Calculated properties

formula, symmetry, system, functional, result
Mg2ZnS2Se, Cmc21, "(100) surface, 11.9 Å film", DFT-PBEsol, E_vac − E_CBM 3.28 eV
monoclinic HgPbSe4Sn2, P2/m, -, DFT-PBEsol, "near-Fermi-level density of states (DOS, window half-width ≈ 0.4 eV) 0.311 states/eV per atom"